[DFT (r2SCAN)] substitutional rhodium on an ruthenium site in a-Ru50Ti50, mean of the per-site values (remark: not checked against measurements; a learned potential made the glass; sites were chosen for an easy hop of the host's atom): attractive interaction energy with a neighbouring Ru vacancy (negative if repulsive) = 0.06 eV, vacancy exchange barrier with a neighboring Ru vacancy = 0.54 eV
[RPBE on r²SCAN geometries] substitutional titanium on an ruthenium site in a-Ru80P20, mean of the per-site values (remark: not checked against measurements; a learned potential made the glass; sites were chosen for an easy hop of the host's atom): attractive interaction energy with a neighbouring Ru vacancy (negative if repulsive) = 0.18 eV, vacancy exchange barrier with a neighboring Ru vacancy = 0.34 eV
[PBEsol on r²SCAN geometries] B on Ru's site in amorphous Ru50Ta50, mean over sites (remark: not checked against measurements; a learned potential made the glass; some hops differ from the host atom's; only 2 sites gave a value; sites were chosen for an easy hop of the host's atom): attractive interaction energy with a neighbouring Ru vacancy (negative if repulsive) = 0.28 eV
[RPBE on r²SCAN geometries] substitutional rhodium on an ruthenium site in a-Ru46W28N26, mean of the per-site values (remark: not checked against measurements; a learned potential made the glass; only 2 sites gave a value; sites were chosen for an easy hop of the host's atom): attractive interaction energy with a neighbouring Ru vacancy (negative if repulsive) = 0.11 eV
[RPBE on r²SCAN geometries] substitutional indium on an ruthenium site in a-Ru50Ta50, mean of the per-site values (remark: not checked against measurements; a learned potential made the glass; only 1 site gave a value; sites were chosen for an easy hop of the host's atom): attractive interaction energy with a neighbouring Ru vacancy (negative if repulsive) = 0.27 eV, vacancy exchange barrier with a neighboring Ru vacancy = 0.53 eV
[PBEsol on r²SCAN geometries] substitutional titanium on an ruthenium site in a-Ru70Ta30, mean of the per-site values (remark: not checked against measurements; a learned potential made the glass; only 2 sites gave a value; sites were chosen for an easy hop of the host's atom): attractive interaction energy with a neighbouring Ru vacancy (negative if repulsive) = 0.28 eV, vacancy exchange barrier with a neighboring Ru vacancy = 0.21 eV
[RPBE on r²SCAN geometries] substitutional copper on an ruthenium site in a-Ru50Ti50, mean of the per-site values (remark: not checked against measurements; a learned potential made the glass; sites were chosen for an easy hop of the host's atom): attractive interaction energy with a neighbouring Ru vacancy (negative if repulsive) = -0.15 eV, vacancy exchange barrier with a neighboring Ru vacancy = 0.41 eV
[PBEsol on r²SCAN geometries] substitutional tin on an ruthenium site in a-Ru37Ta37N26, mean of the per-site values (remark: not checked against measurements; a learned potential made the glass; only 1 site gave a value; sites were chosen for an easy hop of the host's atom): attractive interaction energy with a neighbouring Ru vacancy (negative if repulsive) = -0.26 eV
[RPBE on r²SCAN geometries] Y on Ru's site in amorphous Ru50Ta50, mean over sites (remark: not checked against measurements; a learned potential made the glass; only 2 sites gave a value; sites were chosen for an easy hop of the host's atom): attractive interaction energy with a neighbouring Ru vacancy (negative if repulsive) = 0.96 eV
[RPBE on r²SCAN geometries] substitutional copper on an ruthenium site in a-Ru46W28N26, mean of the per-site values (remark: not checked against measurements; a learned potential made the glass; only 2 sites gave a value; sites were chosen for an easy hop of the host's atom): attractive interaction energy with a neighbouring Ru vacancy (negative if repulsive) = 0.22 eV